Calculated properties

Task: estimate the DFT (PBEsol) result for L12 Pd3V (remark: doubtful: the average over energy may be far from the value at the Fermi level itself, and can even change the other way).
Answer: N(E) within ~0.4 eV of EF 1.008 states/eV per atom and spin polarization near EF 75.53 %

Q: What does DFT (r2SCAN) give for the Ar_i× defect in ThRaN2 [P6_3/mmc] (32-site supercell, all Δμ = 0 relative to the elemental phases)?
A: The ΔEf is 5.9 eV.

Q: What does r²SCAN+D3(BJ) give for the (010) surface of IrGa2O6 [Pnnm] (10.3 Å film)?
A: The E_surf is 1.5 J m⁻².

Task: estimate the MACE-MPA-0 (machine-learned potential) result for the Sb_Bi defect in BiAg5Mg4 [P4/mmm] (1 of 4 replaced).
Answer: substitutional energy 0.1 eV

Q: What does DFT (r2SCAN) give for CdNa2Br3Cl [Amm2]?
A: The formation energy from the elements is -1.6 eV per atom.

Q: What does DFT (r2SCAN) give for the V_Zr× defect (site 2 of 2) in zirconia (ZrO2) [C2/m] (O-rich case, periodic cell with 36 atoms) (remark: doubtful: two programs disagree under PBEsol)?
A: The ΔEf is 6.6 eV.

Q: What does SCAN+rVV10 give for the (001) surface of MgLa2 [Cmcm] (8.6 Å film) (remark: doubtful: the cells may differ in a second way, such as a distortion that only some of them made, so their differences needn't come from the stated change)?
A: The work function is 3.2 eV.

Task: estimate the DFT (PBEsol) result for the (110) facet of PdRb2F3Cl [Amm2] (slab thickness = 3.5 Å).
Answer: E_surf 0.2 J m⁻²

Q: What does hybrid DFT (HSE06) give for the (010) facet of Cu5Ni [Amm2] (slab thickness = 6.3 Å)?
A: The theoretical electronic band gap is 0.0 eV.

Q: What does DFT (r2SCAN) give for Ta2Nb3Mo [Amm2]?
A: The mean bond length at the Ta site for 8-fold coordination is 2.850 Å.

Q: What does rev-vdW-DF2 give for TiMnSe4 [C2/m]?
A: The total magnetic moment per atom is 0.4 μ_B/atom.

Task: estimate the hybrid DFT (HSE06) result for CoYGe [P4/nmm].
Answer: N(E) within ~0.4 eV of EF 0.328 states/eV per atom

Task: estimate the hybrid DFT (HSE06) result for the (100) surface of SrAgAl2Si [Imm2] (4.2 Å film) (remark: doubtful: it includes the strain energy of another functional's geometry).
Answer: E_surf 1.0 J m⁻²

Q: What does DFT (PBEsol) give for GaIn8Si [P1]?
A: The formation energy from the elements is 0.1 eV per atom.

Task: estimate the HSE12s result for the (11-20) surface of Hf3ZrN3 [R3m] (8.0 Å film).
Answer: theoretical electronic band gap 0.0 eV

Q: What does DFT (r2SCAN) give for Pd4Te [P-42_1c]?
A: The formation energy from the elements is -0.2 eV per atom.